DFT results

phonons at Γ and the response to a field (r2SCAN+rVV10) run on SnAs₂ in No. 55, temperature: 900, bands: hse06, carriers: holes, doping: 19 finished: AMSET input static dielectric constant ε0 = 15.9, effective polar phonon frequency in energy units = 20 meV
phonons at Γ and the response to a field (r2SCAN) run on SnSi in No. 216, temperature: 600, bands: hse06, carriers: electrons, doping: 19 finished: AMSET input static dielectric constant ε0 = 15.0, effective polar phonon frequency in energy units = 44 meV
phonons at Γ and the response to a field (r2SCAN+rVV10) run on Sr₅Al₂Sb₆ in No. 55, temperature: 300, bands: hse06, carriers: electrons, doping: 19 finished: AMSET input static dielectric constant ε0 = 16.3, effective polar phonon frequency in energy units = 19 meV
phonons at Γ and the response to a field (r2SCAN+rVV10) run on SnSb₂Te₄ in No. 166, temperature: 600, bands: hse06, carriers: holes, doping: 19 finished: AMSET input static dielectric constant ε0 = 284.8, effective polar phonon frequency in energy units = 17 meV
phonons at Γ and the response to a field (r2SCAN+rVV10) run on Sr₂AuSb in No. 225, temperature: 300, bands: hse06, carriers: electrons, doping: 19 finished: AMSET input static dielectric constant ε0 = 29.1, effective polar phonon frequency in energy units = 17 meV
phonons at Γ and the response to a field (r2SCAN+rVV10) run on Ag₂ZnSiTe₄ in No. 82, temperature: 600, bands: hse06, carriers: electrons, doping: 19 finished: AMSET input static dielectric constant ε0 = 11.1, effective polar phonon frequency in energy units = 22 meV
phonons at Γ and the response to a field (r2SCAN+rVV10) run on KGaSb₄ in No. 62, temperature: 600, bands: hse06, carriers: electrons, doping: 19 finished: AMSET input static dielectric constant ε0 = 13.7, effective polar phonon frequency in energy units = 16 meV
phonons at Γ and the response to a field (r2SCAN+rVV10) run on Zn₈Bi₃Sb₁₃ in No. 1, temperature: 600, bands: hse06, carriers: electrons, doping: 19 finished: AMSET input static dielectric constant ε0 = 14.7, effective polar phonon frequency in energy units = 17 meV
phonons at Γ and the response to a field (r2SCAN) run on SnGeTe₂ in No. 10 finished: AMSET input static dielectric constant ε0 = 23.6, effective polar phonon frequency in energy units = 19 meV
phonons at Γ and the response to a field (r2SCAN) run on Ba₂HgTe₃ in No. 62, temperature: 900, bands: hse06, carriers: holes, doping: 19 finished: AMSET input static dielectric constant ε0 = 16.4, effective polar phonon frequency in energy units = 15 meV
phonons at Γ and the response to a field (r2SCAN+rVV10) run on KTlIn₂TeSe₃ in No. 5, temperature: 600, bands: hse06, carriers: electrons, doping: 19 finished: AMSET input static dielectric constant ε0 = 19.4, effective polar phonon frequency in energy units = 11 meV
phonons at Γ and the response to a field (r2SCAN) run on Ag₂MgSnTe₄ in No. 82, temperature: 300, bands: hse06, carriers: holes, doping: 19 finished: AMSET input static dielectric constant ε0 = 11.5, effective polar phonon frequency in energy units = 20 meV